DFT results

| Formula | Symmetry | Method | Remark | Mixing energy relative to MoSSe and WSSe in the Cm structure [meV per atom] |
|---|---|---|---|---|
| MoS₂Se₂W | Cm, monoclinic | rev-vdW-DF2 | doubtful: it includes the strain energy of another functional's geometry | -5.852 |